{"formula": "m-HfO2 (P21/c)", "case": "clamped to the polar phase's (011) plane at -3% biaxial strain, in its own lowest orientation", "xc": "r2SCAN+rVV10", "remark": "not checked against measurements", "energy relative to the polar Pca21 film [meV per formula unit]": -97.0}
{"formula": "Pca2₁ HfO2 with 3.12% Ba on cation sites, compensated by vacancies on 1.56% of O sites", "case": "clamped to the polar phase's (111) plane at -1% biaxial strain, in its own lowest orientation, one quasi-random Hf31BaO63 cell", "xc": "GGA-PBEsol", "remark": "not checked against measurements", "energy relative to the polar Pca21 film [meV per formula unit]": 0.0}
{"formula": "Pca2₁ Hf0.5Zr0.5O2 with 3.12% Ca on cation sites, compensated by vacancies on 1.56% of O sites", "case": "clamped to the polar phase's (111) plane at -2% biaxial strain, in its own lowest orientation, one quasi-random Zr16Hf15CaO63 cell", "xc": "r2SCAN+rVV10", "remark": "not checked against measurements", "energy relative to the polar Pca21 film [meV per formula unit]": 0.0}
{"formula": "antipolar orthorhombic (Pbca) ZrO2 with Sr on 3.12% of the cation sites and compensating vacancies on 1.56% of the O sites", "case": "clamped to the polar phase's (001) plane at -3% biaxial strain, in its own lowest orientation, one quasi-random Zr31SrO63 cell", "xc": "DFT-LDA", "remark": "not checked against measurements", "energy relative to the polar Pca21 film [meV per formula unit]": -83.7}
{"formula": "antipolar o-Hf0.5Zr0.5O2 (Pbca) with Ce substituted at 6.25% of the cation sites", "case": "clamped to the polar phase's (001) plane at -3% biaxial strain, in its own lowest orientation, one quasi-random Hf15Zr15Ce2O64 cell", "xc": "DFT-LDA", "remark": "not checked against measurements", "energy relative to the polar Pca21 film [meV per formula unit]": -85.6}
{"formula": "Pca2₁ ZrO2 with 6.25% Gd on cation sites, compensated by vacancies on 1.56% of O sites", "case": "clamped to the polar phase's (111) plane at -2% biaxial strain, in its own lowest orientation, one quasi-random Zr30Gd2O63 cell", "xc": "r²SCAN", "remark": "not checked against measurements; the polar phase is strongly distorted; the best-oriented polar phase is strongly distorted", "energy relative to the polar Pca21 film [meV per formula unit]": 0.0}
{"formula": "Pca2₁ ZrO2 with 6.25% Y on cation sites, compensated by vacancies on 1.56% of O sites", "case": "clamped to the polar phase's (111) plane at +1% biaxial strain, in its own lowest orientation, one quasi-random Zr30Y2O63 cell", "xc": "HSE06 on r2SCAN+rVV10 geometries", "remark": "not checked against measurements", "energy relative to the polar Pca21 film [meV per formula unit]": 0.0}
{"formula": "Ti-doped t-ZrO2 (P42/nmc, 6.25% Ti on cation sites)", "case": "clamped to the polar phase's (111) plane at -3% biaxial strain, in its own lowest orientation, one quasi-random Zr30Ti2O64 cell", "xc": "HSE06 on r2SCAN+rVV10 geometries", "remark": "the same calculation in r2SCAN+rVV10 missed its lab check; the tetragonal cell is distorted, and is tetragonal only on average", "energy relative to the polar Pca21 film [meV per formula unit]": -51.6}